Task: estimate the rev-vdW-DF2//r2SCAN+rVV10 result for the reaction 1/2 H2(g) → H(surface) on clean Pt(111) surface after uptake of 3.7 H atoms/nm² (0.80 nm² cell) (remark: r2SCAN+rVV10 missed its lab check; r2SCAN+rVV10's magnetism here may be an artefact).
Answer: mean reaction energy (from zero up to this coverage) -0.47 eV and mean reaction energy (from 1.2 per nm² up to this coverage) -0.45 eV

Q: What does rev-vdW-DF2//r2SCAN+rVV10 give for adsorbed NH$_{3}$ on a bare monoclinic ZrO$_{2}$ (001) surface (coverage 0.93 per nm², intact) (remark: the surface is metastable, as it has a lower form)?
A: The adsorption energy (negative if bound) is -1.35 eV.

Task: estimate the r2SCAN meta-GGA result for wurtzite AlN alloyed with Be and Si at 16.7% and 16.7% of the cation sites, respectively (stress-free, one quasi-random Al32Be8Si8N48 cell) (remark: the same calculation in r2SCAN+rVV10 missed its lab check).
Answer: optical permittivity perpendicular to c 4.26 and optical permittivity along c 4.44

Q: What does r2SCAN+rVV10 give for Ru(0001)-supported In5 cluster (lowest heaped or upright form) (remark: the program warned about an electronic state; the heaped form may be barely stable, or a saddle)?
A: The shortest In-In distance within the cluster is 2.90 Å, the shortest distance to a surface Ru atom is 2.61 Å, the net Bader charge on the cluster is 1.08 e, the net Hirshfeld spin moment on the cluster is 0.0 μB and the adhesion energy against the free cluster frozen in this shape (positive if bound) is 10.66 eV.

Task: estimate the DFT (PBEsol) result for Sc/F co-doped HfO$_{2}$ (antipolar o-phase, Pbca, 12.5% Sc on cation sites, 6.25% F on anion sites) (stress-free, one quasi-random Hf28Sc4O60F4 cell) (remark: not checked against measurements).
Answer: theoretical band gap (counting any defect levels) 4.3 eV

Q: What does PBE0-D3(BJ) give for the gas-phase reaction TiCp2Et2 → TiCp2HEt + C2H4?
A: The magnitude of the transition state's imaginary frequency is 112 cm-1, the C-H distance in the transition state (breaking bond) is 2.133 Å, the Ti-C distance in the transition state (breaking bond) is 3.113 Å and the Ti-H distance in the transition state (forming bond) is 1.672 Å.

Task: estimate the r2SCAN meta-GGA result for 4H-SiC (P63mc) with a substitutional In concentration of 1.0×10²¹/cm³ (2.08% of Si lattice sites) (periodic array of neutral dopants, site beside 4 C (hexagonal), at the undoped r2SCAN lattice, site symmetry 3m, no spin-orbit coupling) (remark: the same calculation in HSE06 missed its lab check; another form is close in energy, and other methods may prefer it).
Answer: theoretical change in the band gap (undoped host with as many holes in jellium) 0.025 eV, optical effective mass (undoped host with as many holes in jellium) 1.08 m_e and unscreened plasma energy (undoped host with as many holes in jellium) 1.13 eV

Task: estimate the r2SCAN+SOC + Boltzmann transport result for LiRuIn$_{2}$ (space group Fm$\bar{3}$m) (remark: the same calculation in r2SCAN missed its lab check).
Answer: electron mean free path at 295 K, as ρλ over the phonon-limited resistivity 8.53 nm and current-weighted electron mean free path at 295 K 9.33 nm

Task: estimate the r2SCAN meta-GGA result for an O atom (bonded to 3 In; 2.62 Å from the defect) at an O vacancy (charge +2; the missing O was bonded to 2 In and 1 Ga; nearest metals Ga at 2.0 Å, In at 2.4 Å, Zn at 2.8 Å, Ga at 2.8 Å and In at 2.8 Å) in amorphous InGaZnO4 of low density (4.75 g/cm³) (remark: such values missed their lab check; a learned potential made the glass; includes a lasting rearrangement of the glass).
Answer: quadrupole coupling C_Q of ¹⁷O 6.03 MHz and field-gradient asymmetry η 0.42

Task: estimate the RPBE on PBEsol geometries result for Ga on Rh's site at the 1/2⟨110⟩ 60° dislocation in Rh (space group Fm-3m) (Burgers vector 1/2⟨110⟩, line along ⟨110⟩, glide plane (111), one defect per 8.0 Å of line) (remark: the same calculation in r2SCAN missed its lab check in other metals).
Answer: binding energy to the dislocation (positive if they attract) 0.25 eV

Task: estimate the r2SCAN+rVV10 result for Al-substituted polar orthorhombic Hf$_{0.5}$Zr$_{0.5}$O$_{2}$ with Al on 6.25% of cation sites and 1.56% of the O sites vacant to compensate it ((111) film at +1% biaxial strain, one quasi-random Hf15Zr15Al2O63 cell).
Answer: density 7.904 g/cm³ and effective polar phonon frequency 283 cm-1

Q: What does ωB97X-D3(BJ) give for gaseous Bi(OtBu)⁻ (doublet, anion of: (tert-butoxo)bismuth)?
A: The zero-point energy is 3.389 eV.